crystal, space group, functional, remark, result
CaCo2Si3, I4/mmm, DFT-r2SCAN, the magnetic order is undecided, magnetization M 0.02 μ_B/atom
trigonal GaCu₂Sc₃, #164, DFT-r2SCAN, -, average volume per atom 17.6 Å³/atom